Calculated properties

1. sapphire (Al2O3), C at the Al position neighboring the H interstitial (C_Al–H_i), charge +1, spin 1/2, about C1 symmetry, nucleus: O with 1 C at 1.39 Å and 3 Al at 1.95 to 2.22 Å, 1.39 Å from the atom with the most spin: HSE06 (remark: this charge is never the stable one) Np↑ − Np↓ in the atom's PAW sphere 0.044 electrons
2. monoclinic HfO2, Co at the Hf position (Co_Hf), charge +1, spin 1, about C1 symmetry, nucleus: O with 1 Co at 1.83 Å and 2 Hf at 2.11 to 2.16 Å, 1.83 Å from the atom with the most spin: HSE06 (remark: a lower, rearranged state exists; the ground state is unsure) Np↑ − Np↓ in the atom's PAW sphere 0.019 electrons
3. bixbyite In2O3 (Ia-3, cubic), F at the O position neighboring a missing In atom (F_O–v_In), charge -1, spin 1/2, on the In site with 6 O at a mean 2.19 Å, about C1 symmetry, nucleus: O with 3 In at 2.17 to 2.28 Å, with the most spin: HSE06 (remark: this charge is never the stable one) Np↑ − Np↓ in the atom's PAW sphere 0.718 electrons
4. rutile SnO2, O self-interstitial (O_i), charge +1, spin 1/2, about C1 symmetry, nucleus: O with 3 Sn at 2.05 to 2.10 Å, 2.67 Å from the atom with the most spin: HSE06 Np↑ − Np↓ in the atom's PAW sphere 0.009 electrons
5. Si2N2O (Cmc21), O on N's site next to interstitial H, charge -1, spin 1/2, about C1 symmetry, nucleus: N with 3 Si at 1.69 to 1.82 Å, 1.82 Å from the atom with the most spin: HSE06 (remark: this charge is never the stable one) Np↑ − Np↓ in the atom's PAW sphere 0.054 electrons
6. HfZrO4 (Pc), Fe on Hf's site, polar orthorhombic phase, Hf and Zr in alternate (001) planes, charge -1, spin 5/2, about C1 symmetry, nucleus: O with 1 Fe at 2.01 Å and 2 Zr at 2.02 to 2.15 Å, 2.01 Å from the atom with the most spin: HSE06 Np↑ − Np↓ in the atom's PAW sphere 0.101 electrons
7. InGaZnO4 (P2/m, monoclinic), Se at the O position (Se_O), Ga and Zn ordered in rows, charge +1, spin 1/2, on the O site with 2 Ga and 2 Zn at a mean 2.03 Å, about Cs symmetry, nucleus: O with 2 Ga at 1.88 Å and 1 Zn at 2.03 Å, 2.92 Å from the atom with the most spin: HSE06 (remark: this charge is never the stable one) Np↑ − Np↓ in the atom's PAW sphere 0.037 electrons
8. monoclinic ZrO2 (P21/c, monoclinic), F interstitial neighboring the H interstitial (F_i–H_i), charge +1, spin 1/2, about C1 symmetry, nucleus: O with 3 Zr at 2.07 to 2.18 Å and 1 O at 2.25 Å, 2.25 Å from the atom with the most spin: HSE06 Np↑ − Np↓ in the atom's PAW sphere 0.172 electrons
9. β-Si3N4 (P63/m, hexagonal), Al at the Si position (Al_Si), charge 0, spin 1/2, about Cs symmetry, nucleus: N with 2 Si at 1.77 Å and 1 Al at 1.91 Å, with the most spin: HSE06 Np↑ − Np↓ in the atom's PAW sphere 0.461 electrons
10. wurtzite ZnO (P63mc, hexagonal), N at the O position (N_O), charge +1, spin 1, about C1 symmetry, nucleus: O with 4 Zn at 1.96 to 1.98 Å, 3.14 Å from the atom with the most spin: HSE06 (remark: this charge is never the stable one) Np↑ − Np↓ in the atom's PAW sphere 0.030 electrons
11. α-quartz SiO2 (P3221), As on Si's site next to As on Si's site, charge +1, spin 1/2, about C1 symmetry, nucleus: O with 1 Si at 1.66 Å and 1 As at 1.68 Å, 4.41 Å from the atom with the most spin: HSE06 (remark: this charge is never the stable one) Np↑ − Np↓ in the atom's PAW sphere 0.012 electrons
12. tetragonal SrTiO3, missing Sr atom neighboring the H interstitial (v_Sr–H_i), charge 0, spin 1/2, about C1 symmetry, nucleus: Ti with 6 O at 1.84 to 2.10 Å, 2.06 Å from the atom with the most spin: HSE06 (remark: this charge is never the stable one; some of the distortion may be the host's own) Np↑ − Np↓ in the atom's PAW sphere -0.003 electrons, d-projected spin magnetization within the atom's PAW sphere -0.027 electrons
13. wurtzite GaN (P63mc, hexagonal), Co interstitial (Co_i), charge +2, spin 3/2, about C3v symmetry, nucleus: N with 4 Ga at 1.98 to 2.00 Å, 2.41 Å from the atom with the most spin, mean of 3 alike: HSE06 Np↑ − Np↓ in the atom's PAW sphere 0.033 electrons
14. cubic BN, missing B atom (v_B), charge -2, spin 1/2, about C3v symmetry, nucleus: N with 3 B at 1.52 Å, with the most spin: HSE06 Np↑ − Np↓ in the atom's PAW sphere 0.482 electrons
15. wurtzite AlN (P63mc), N on Al's site, charge +1, spin 1/2, about Cs symmetry, nucleus: N with 3 Al at 1.81 to 1.82 Å, 2.53 Å from the atom with the most spin: HSE06 Np↑ − Np↓ in the atom's PAW sphere 0.063 electrons